Computed values

Compound	Symmetry	Case	Method	Remark	Result
ordered Ga0.75Al0.25P	P-43m, #215	K on the Ga site, ordered alloy	r2SCAN with HSE06 band edges	-	ZPL (h⁺ capture at q = -2) 1.29 eV; d_FC (hole capture, initial charge state -2) 0.19 eV; average phonon energy ⟨ħω⟩ for hole trapping at a defect of charge -2 29 meV; crossing-point barrier for nonradiative multiphonon hole capture by the center in charge state -2 1.54 eV; emission FWHM at 300 K for hole capture in charge state -2 0.25 eV
ordered In0.25Al0.75P	P-43m, #215	Ni at an interstitial site, ordered alloy	HSE06 hybrid DFT	a lower state may be missing; this method missed its lab check on levels	ZPL (e⁻ capture at q = +1) 1.23 eV; reorganisation energy λ for electron capture by a centre of charge +1 0.18 eV; average vibrational quantum for electron capture by a centre of charge +1 37 meV; lower bound on the electron–phonon coupling strength (Huang–Rhys S) for electron capture at defect charge +1 4.9; classical barrier for nonradiative electron capture in the +1 charge state 1.52 eV; PL peak position for radiative electron capture by the +1 charge state 1.05 eV
Zn4SeS3	P-43m	Ta on Zn's site, an ordered alloy	r2SCAN with HSE06 band edges	-	ZPL (e⁻ capture at q = +2) 1.87 eV; reorganisation energy λ for electron capture by a centre of charge +2 0.32 eV; average vibrational quantum for electron capture by a centre of charge +2 32 meV; lower bound on the electron–phonon coupling strength (Huang–Rhys S) for electron capture at defect charge +2 9.8; classical barrier for nonradiative electron capture in the +2 charge state 1.90 eV; PL band width W(300 K) for electron capture by the +2 state 0.32 eV